First-principles data

* tetragonal Nb₂Pd₃Cu (P4/mmm): r2SCAN meta-GGA R at λ = 450 nm 55 %, R at λ = 550 nm 61 %, R at λ = 633 nm 66 %, R at λ = 650 nm 67 %
* orthorhombic Zr₄Ga₂Al₉Si (Pmmm): r2SCAN meta-GGA R at λ = 450 nm 56 %, R at λ = 550 nm 58 %, R at λ = 633 nm 57 %, R at λ = 650 nm 57 %
* cubic Mg₃Ir₃Si₈ (F-43m): r2SCAN meta-GGA R at λ = 450 nm 39 %, R at λ = 550 nm 43 %, R at λ = 633 nm 50 %, R at λ = 650 nm 50 %
* hexagonal YbNi₅ (P6/mmm): r2SCAN meta-GGA R at λ = 450 nm 58 %, R at λ = 550 nm 60 %, R at λ = 633 nm 64 %, R at λ = 650 nm 64 %
* cubic Ba₂BiGaO₆ (Fm-3m): r2SCAN meta-GGA R at λ = 450 nm 16 %, R at λ = 550 nm 15 %, R at λ = 633 nm 15 %, R at λ = 650 nm 15 %
* CaNiAg (Imma): r2SCAN meta-GGA R at λ = 450 nm 61 %, R at λ = 550 nm 60 %, R at λ = 633 nm 57 %, R at λ = 650 nm 57 %
* orthorhombic Sr₂Ni₂Ag (Immm): r2SCAN meta-GGA R at λ = 450 nm 51 %, R at λ = 550 nm 49 %, R at λ = 633 nm 52 %, R at λ = 650 nm 52 %
* Ca2Cu2Al (Immm): r2SCAN meta-GGA R at λ = 450 nm 65 %, R at λ = 550 nm 71 %, R at λ = 633 nm 73 %, R at λ = 650 nm 73 %
* tetragonal YPd₇Ge₂ (I4/mmm): r2SCAN meta-GGA R at λ = 450 nm 52 %, R at λ = 550 nm 56 %, R at λ = 633 nm 53 %, R at λ = 650 nm 53 %
* tetragonal Cs₂Lu₂Sb₂S (I4/mmm): r²SCAN+rVV10 R at λ = 450 nm 33 %, R at λ = 550 nm 29 %, R at λ = 633 nm 30 %, R at λ = 650 nm 31 %
* hexagonal Sc₃AuC (P-6): r2SCAN meta-GGA R at λ = 450 nm 45 %, R at λ = 550 nm 43 %, R at λ = 633 nm 46 %, R at λ = 650 nm 47 %
* orthorhombic Ti₄RhN₂ (Cmcm): r2SCAN meta-GGA R at λ = 450 nm 47 %, R at λ = 550 nm 51 %, R at λ = 633 nm 58 %, R at λ = 650 nm 58 %
* tetragonal Y₂MgSn₂ (P4/mbm): r2SCAN meta-GGA R at λ = 450 nm 47 %, R at λ = 550 nm 49 %, R at λ = 633 nm 52 %, R at λ = 650 nm 52 %
* YSb2 (Pnma): r²SCAN+rVV10 R at λ = 450 nm 59 %, R at λ = 550 nm 53 %, R at λ = 633 nm 49 %, R at λ = 650 nm 49 %
* trigonal ScHfCu₂Ge₂ (P3m1): r2SCAN meta-GGA R at λ = 450 nm 46 %, R at λ = 550 nm 51 %, R at λ = 633 nm 55 %, R at λ = 650 nm 55 %
* Ca2Ni3Zn2 (C2/m): r2SCAN meta-GGA R at λ = 450 nm 56 %, R at λ = 550 nm 59 %, R at λ = 633 nm 59 %, R at λ = 650 nm 59 %
* tetragonal Ba₂Cu₆As₅ (I4/mmm): r2SCAN meta-GGA R at λ = 450 nm 25 %, R at λ = 550 nm 28 %, R at λ = 633 nm 40 %, R at λ = 650 nm 42 %
* orthorhombic Mg₃InBi (Cmcm): r²SCAN+rVV10 R at λ = 450 nm 69 %, R at λ = 550 nm 68 %, R at λ = 633 nm 70 %, R at λ = 650 nm 70 %
* monoclinic Pt₂CuAu₈ (C2/m): r2SCAN meta-GGA R at λ = 450 nm 54 %, R at λ = 550 nm 59 %, R at λ = 633 nm 62 %, R at λ = 650 nm 63 %
* orthorhombic Zr₃SnN (Cmcm): r2SCAN meta-GGA R at λ = 450 nm 44 %, R at λ = 550 nm 46 %, R at λ = 633 nm 49 %, R at λ = 650 nm 51 %
* hexagonal Zr₅Sn₃Se (P6₃/mcm): r2SCAN meta-GGA R at λ = 450 nm 45 %, R at λ = 550 nm 44 %, R at λ = 633 nm 50 %, R at λ = 650 nm 50 %
* orthorhombic TiFeCoZn (Pmmm): r2SCAN meta-GGA R at λ = 450 nm 58 %, R at λ = 550 nm 57 %, R at λ = 633 nm 54 %, R at λ = 650 nm 54 %
* tetragonal SrRhIrSn₂ (P4/nmm): r2SCAN meta-GGA R at λ = 450 nm 44 %, R at λ = 550 nm 52 %, R at λ = 633 nm 58 %, R at λ = 650 nm 60 %
* La2In3Bi3 (Pmmm): r²SCAN+rVV10 R at λ = 450 nm 60 %, R at λ = 550 nm 64 %, R at λ = 633 nm 69 %, R at λ = 650 nm 69 %
* tetragonal Cu₄Au₂Al (I4/mmm): r2SCAN meta-GGA R at λ = 450 nm 51 %, R at λ = 550 nm 61 %, R at λ = 633 nm 71 %, R at λ = 650 nm 73 %
* tetragonal LaRuRhSi₂ (I-4m2): r2SCAN meta-GGA R at λ = 450 nm 41 %, R at λ = 550 nm 47 %, R at λ = 633 nm 48 %, R at λ = 650 nm 48 %
* hexagonal Zr₃Rh₂IrAl₃ (P-62m): r2SCAN meta-GGA R at λ = 450 nm 52 %, R at λ = 550 nm 52 %, R at λ = 633 nm 56 %, R at λ = 650 nm 57 %
* hexagonal Ti₆RhSn₂ (P-62m): r2SCAN meta-GGA R at λ = 450 nm 48 %, R at λ = 550 nm 50 %, R at λ = 633 nm 54 %, R at λ = 650 nm 54 %
* orthorhombic LaIrGeSi (Cmcm): r2SCAN meta-GGA R at λ = 450 nm 42 %, R at λ = 550 nm 46 %, R at λ = 633 nm 47 %, R at λ = 650 nm 47 %
* ZrTiCo2 (Fm-3m): r2SCAN meta-GGA R at λ = 450 nm 51 %, R at λ = 550 nm 47 %, R at λ = 633 nm 48 %, R at λ = 650 nm 48 %
* orthorhombic Mg₆Zn₅Al (Cmmm): r2SCAN meta-GGA R at λ = 450 nm 83 %, R at λ = 550 nm 76 %, R at λ = 633 nm 79 %, R at λ = 650 nm 81 %
* C14 Laves phase UNi₂: r2SCAN meta-GGA R at λ = 450 nm 61 %, R at λ = 550 nm 61 %, R at λ = 633 nm 62 %, R at λ = 650 nm 63 %